Computed values

Q: What does PBEsol + harmonic transition-state theory on rescaled r2SCAN geometries and vibrations give for an extra O atom in amorphous Hf41Si11N48 (mean over cells, no tunneling) (remark: not checked against measurements; an unconverged hop may be higher; the glass itself settled at a saddle, which makes this unsure; a most stable site has a host atom moved to another place, and a lower one may have been missed; for H in metallic glasses such barriers are mostly above the measured ones; a learned potential made the glass; may be off by several orders of magnitude)?
A: The base-10 logarithm of the diffusivity in m²/s at 25 °C is -49.3, the base-10 logarithm of the diffusivity in m²/s at 100 °C is -40.7 and the base-10 logarithm of the diffusivity in m²/s at 400 °C is -25.5.

Task: estimate the dielectric-dependent r2SCAN hybrid on r2SCAN geometries result for Lomer edge dislocation with an O interstitial in Ge [No. 227] (Burgers vector 1/2⟨110⟩, line along ⟨110⟩, glide plane (001), core structure: 5/7 ring, one defect per 16.1 Å of line) (remark: the same calculation in r2SCAN missed its lab check in Si; an electronic state is unsure; the crystal between the cell's cores is strongly sheared).
Answer: Eb to the dislocation (q = 0, Eb > 0 attractive) 1.28 eV

Q: What does HISS give for a N interstitial (Nᵢ) in w-AlN (net magnetization 1 μB (q = +2), 2 μB (q = +1)) (remark: such barriers missed their lab check, and real ones can be far lower)?
A: The ΔEb for hole capture, q = +1 (classical, from potential energy curves along the configuration coordinate) is 0.06 eV and the Marcus activation energy for hole capture by the defect in charge state +1 is 0.09 eV.

Task: estimate the RPBE on r2SCAN geometries result for vacancy-mediated Ga diffusion in Al₃Nb [No. 139] (substitutional on the Al site, paired with an Al vacancy, chemical potentials limited by the elemental phases or spontaneous vacancy formation, competing compounds neglected) (remark: the same calculation in r2SCAN missed its lab check; diffusion in real samples may be far faster).
Answer: activation energy of diffusion with equilibrium vacancies, Nb-rich 2.45 eV and activation energy of diffusion with equilibrium vacancies, Al-rich 3.01 eV